Simulation summary

| compound | system | functional | remark | log10 of the rate constant of crossing the barrier in s⁻¹ (from the adsorbed state, 300 °C) | log10 of the rate constant of crossing the barrier in s⁻¹ (from the adsorbed state, 400 °C) |
|---|---|---|---|---|---|
| α-cristobalite SiO2(101) with 4.9 single silanols per nm² | reaction O-MoOCl3* + H2S → O-MoOCl2(SH)* + HCl (co-reactant's ligand exchange; following O-H* + MoOCl4 → O-MoOCl3* + HCl; the grafted Mo is bonded to one O of the surface), 1.63 nm² cell | transition-state theory on HSE06-D3(BJ)//r2SCAN+rVV10 | r2SCAN+rVV10 missed its lab check on barriers; the products lie above the transition state | 7.8 | 8.5 |